DFT results

Formula & Symmetry & System & Functional & Remark & Work function [eV] & experimental value \\
\hline
C & - & substitutional nitrogen atom in a sheet, 12.5% N doping & HSEsol & doubtful & 2.92 & - \\
(0001)-oriented C40 TaSi2 surface & - & 4.4 Å slab & r2SCAN & - & 4.34 & TaSi2 (P6222): work function 4.71 eV (298 K) \\
Ni4WHf & - & (100)-oriented slab, film thickness ca. 8 Å, Miller indices {001} referred to the underlying tetragonal lattice & WC & - & 4.96 & - \\
(001)-oriented VHfGe surface & I4/mmm & 14.4 Å slab & LDA & - & 3.50 & - \\
(110)-oriented Al5Ni2IrRu2 surface & P4mm & 4.2 Å slab & PBEsol & - & 4.90 & - \\
ordered W0.5Mo0.5S2 & - & vanadium substitutional on molybdenum in a sheet, doped with 25% vanadium, biaxially strained in-plane by +2% & SCAN & - & 5.93 & - \\
TiIrO4 & Cmmm & (010) surface, 6.5 Å film & PBEsol & - & 6.03 & - \\
(0001)-oriented Sn surface & P6_3/mmc & H-capped slab of thickness 23.0 Å & rVV10 & - & 4.81 & - \\
(001)-oriented PbMg surface & C2/m & 5.4 Å slab & r2SCAN+rVV10 & - & 4.05 & - \\
Ni3CuI8 & C2/m & two-dimensional structure, layer number N = 1 & r2SCAN+rVV10 & - & 5.69 & - \\
Cu3Sb & - & (100)-oriented slab, film thickness ~9 Å & LDA & - & 4.57 & - \\
Fe2Mn & I4/mmm & (001) surface, 10.6 Å film & PBEsol & doubtful & 4.78 & - \\